RPBE//rev-vdW-DF2 predicts that CCH2CHCC* + O* → CCHCHCC* + OH* on Ir(100) has an activation barrier with respect to the separately adsorbed reactants of 1.29 eV.

RPBE//rev-vdW-DF2 gives hydrogen abstraction from CH3OH* by hfac* yielding CH3O* and Hhfac* on the (100) face of rhodium (Hhfac: hexafluoroacetylacetone (enol), hfac: hexafluoroacetylacetonate) (remark: a lower minimum lies just before the saddle) an activation barrier with respect to the separately adsorbed reactants of 0.28 eV.

optB88-vdW//rev-vdW-DF2 gives the reaction Mo(CH2CHCH2)Cp(CO)2* + H* → Mo(CH2CHCH2)(CO)2* + CpH* on Mo(321) (remark: the same calculation in rev-vdW-DF2 missed its lab check; an adsorbate's ring lies on the surface, and has nearly left its metal; the barrier may be far too high, as the path may not begin at the reactant's lowest pose; only an estimate, as no saddle converged) an activation barrier with respect to the separately adsorbed reactants of 1.29 eV.

RPBE//rev-vdW-DF2 gives the reaction Ru(C6H6)(chd)* + O* → Ru(cyclo[CH2CHCHCHCHCH])(C6H6)* + OH* on Ru(10-15) precovered with 5.9 O per nm² (1.69 nm² cell, chd: 1,3-cyclohexadiene) (remark: the layer rearranges into a higher form than its reference, and a lower one may exist; an adsorbate's ring lies on the surface, and has nearly left its metal; the barrier may be far too high, as the path may not begin at the reactant's lowest pose; the search may have missed a lower arrangement of the layer) an activation barrier with respect to the separately adsorbed reactants of 1.91 eV.

RPBE//rev-vdW-DF2 gives the surface step Al(CH3)3* + ZrF4* → Al(CH3)3F* + ZrF3* at the Al-terminated (110) facet of D0_23-type ZrAl3 (remark: the barrier may be too low, as DFT didn't follow the whole path) an activation barrier with respect to the separately adsorbed reactants of 1.38 eV.

rev-vdW-DF2 predicts that the reaction MoF5* + SiCl3* → MoF4* + SiCl3F* on Mo/Si-terminated tetragonal MoSi2(110) (remark: this method missed its lab check) has an activation barrier with respect to the separately adsorbed reactants of 0.83 eV.